Calculated properties

Calculations on monoclinic Cu2NiO3 in P2/c with r2SCAN+U yield a volume of 10 Å³ per atom.